Computed values

DFT (r2SCAN) predicts that ZrCoNiSn (No. 216) has a Zr-4d N(E_F) per eV per Zr atom of 0.41, a Co-3d N(E_F) per eV per Co atom of 0.45, a Ni-3d N(E_F) per eV per Ni atom of 0.54, a Sn-5s N(E_F) per eV per Sn atom of 0.012 and a Sn-5p N(E_F) per eV per Sn atom of 0.12. DFT (r2SCAN) predicts that VMo4Rh5 (No. 47) has a V-3d N(E_F) per eV per V atom of 1.20, a Mo-4d N(E_F) per eV per Mo atom of 0.63 and a Rh-4d N(E_F) per eV per Rh atom of 0.36. DFT (r2SCAN) gives LaFeBN (No. 129) a La-5d N(E_F) per eV per La atom of 0.24, a La-4f N(E_F) per eV per La atom of 0.056, a Fe-3d N(E_F) per eV per Fe atom of 0.35, a B-2p N(E_F) per eV per B atom of 0.29 and a N-2p N(E_F) per eV per N atom of 0.13. DFT (r2SCAN) gives TiCoZnAl (No. 216) a Ti-3d N(E_F) per eV per Ti atom of 0.11, a Co-3d N(E_F) per eV per Co atom of 0.18, a Zn-3d N(E_F) per eV per Zn atom of 0.004 and an Al-3p N(E_F) per eV per Al atom of 0.039. DFT (r2SCAN) predicts that Pt2Al (No. 62) has a Pt-5d N(E_F) per eV per Pt atom of 0.33 and an Al-3p N(E_F) per eV per Al atom of 0.23. DFT (r2SCAN) gives La3Ni2Ga4 (C2/m) a La-5d N(E_F) per eV per La atom of 0.81, a La-4f N(E_F) per eV per La atom of 0.089, a Ni-3d N(E_F) per eV per Ni atom of 0.54, a Ga-4s N(E_F) per eV per Ga atom of 0.041 and a Ga-4p N(E_F) per eV per Ga atom of 0.44. DFT (r2SCAN) gives Ba2InHfO6 (No. 225) a Ba-5d N(E_F) per eV per Ba atom of 0.034, an In-5s N(E_F) per eV per In atom of 0.001, an In-5p N(E_F) per eV per In atom of 0.016, a Hf-5d N(E_F) per eV per Hf atom of 0.017 and an O-2p N(E_F) per eV per O atom of 0.88. DFT (r2SCAN) gives La2Pt4AlSn3 (P-4m2) a La-5d N(E_F) per eV per La atom of 0.81, a La-4f N(E_F) per eV per La atom of 0.087, a Pt-5d N(E_F) per eV per Pt atom of 0.30, an Al-3p N(E_F) per eV per Al atom of 0.49, a Sn-5s N(E_F) per eV per Sn atom of 0.029 and a Sn-5p N(E_F) per eV per Sn atom of 0.41. DFT (r2SCAN) predicts that Y2TiIr4Ge3 (No. 115) has an Y-4d N(E_F) per eV per Y atom of 0.61, a Ti-3d N(E_F) per eV per Ti atom of 1.05, an Ir-5d N(E_F) per eV per Ir atom of 0.33, a Ge-4s N(E_F) per eV per Ge atom of 0.036 and a Ge-4p N(E_F) per eV per Ge atom of 0.31. DFT (r2SCAN) gives Ti3PtN (No. 74) a Ti-3d N(E_F) per eV per Ti atom of 0.78, a Pt-5d N(E_F) per eV per Pt atom of 0.22 and a N-2p N(E_F) per eV per N atom of 0.032. DFT (r2SCAN) gives FeNiGaAl (F-43m) a Fe-3d N(E_F) per eV per Fe atom of 0.98, a Ni-3d N(E_F) per eV per Ni atom of 0.30, a Ga-4s N(E_F) per eV per Ga atom of 0.015, a Ga-4p N(E_F) per eV per Ga atom of 0.16 and an Al-3p N(E_F) per eV per Al atom of 0.15. DFT (r2SCAN) gives Pd2Cu2Zn3 (No. 12) a Pd-4d N(E_F) per eV per Pd atom of 0.15, a Cu-3d N(E_F) per eV per Cu atom of 0.079 and a Zn-3d N(E_F) per eV per Zn atom of 0.008.